BaNb4O6(001) (P4/mmm)/CdSiAs2(101) (I-42d) was studied in r²SCAN+rVV10 with HSE06 band edges (remark: this method failed a lab check: a barrier's change between two metals on one substrate), where its Schottky barrier height for electrons equals 1.06 eV and its Schottky barrier height for holes equals 0.40 eV.
a TiGa3 contact on SiGe(001) was studied in r²SCAN with HSE06 band edges (remark: this method failed its lab check), where its Schottky barrier height for electrons equals 0.50 eV and its Schottky barrier height for holes equals 0.53 eV.
Pd(001) deposited on YAlO3(100) was studied in r²SCAN+rVV10 with HSE06 band edges, where its Schottky barrier height for electrons equals 3.90 eV.
Within r²SCAN with HSE06 band edges, YAg on 6H-SiC(000-1) (remark: this method failed its lab check) is found to have a Schottky barrier height for electrons of 1.73 eV and a Schottky barrier height for holes of 1.17 eV.
Within r²SCAN with hybrid band edges, the InGaAs2/a-Hf0.7Si0.3O2 interface (remark: a learned potential made the glass; this method failed its lab check) is found to have a conduction band offset (Hf0.7Si0.3O2 relative to InGaAs2) of 3.303 eV and a valence band offset (hole barrier) of 3.077 eV.
Within r²SCAN+rVV10 with HSE06 band edges, HfN(100) (Fm-3m)/AlSb(110) (F-43m) (remark: this method failed a lab check: a barrier's change between two metals on one substrate) is found to have a Schottky barrier height for electrons of 1.34 eV and a Schottky barrier height for holes of 0.22 eV.
the 4H-SiC/a-Zr0.8Y0.2O1.9 interface was studied in r²SCAN with hybrid band edges (remark: a learned potential made the glass; this method failed a lab check: barrier for electrons), where its conduction band offset (Zr0.8Y0.2O1.9 relative to 4H-SiC) equals 0.37 eV.
Within r²SCAN with HSE06 band edges, a ZrNi2Ga contact on Ge(001) (remark: this method failed its lab check) is found to have a Schottky barrier height for electrons of 0.42 eV and a Schottky barrier height for holes of 0.24 eV.
Cr(110) deposited on ZnO(11−20) was studied in r²SCAN+rVV10 with HSE06 band edges, where its Schottky barrier height for electrons equals -0.42 eV.
Within r²SCAN+rVV10 with HSE06 band edges, Pnnm Pd2B(110) on R-3m CuRhO2(10-14) (remark: this method failed a lab check: a barrier's change between two metals on one substrate) is found to have a Schottky barrier height for electrons of 1.36 eV and a Schottky barrier height for holes of 0.93 eV.
Within r²SCAN+rVV10 with HSE06 band edges, AuSn(10-11) (P6_3/mmc)/CuScS2(11-20) (P3m1) (remark: this method failed a lab check: a barrier's change between two metals on one substrate) is found to have a Schottky barrier height for electrons of 0.86 eV and a Schottky barrier height for holes of 0.99 eV.
a CoAl contact on InGaP2(110) was studied in r²SCAN with HSE06 band edges (remark: this method failed a lab check: a barrier's change between two contacts on one III–V crystal; this method failed a lab check: a barrier's change between two nitrides or other such compounds on Si or Ge), where its Schottky barrier height for electrons equals 0.66 eV and its Schottky barrier height for holes equals 1.07 eV.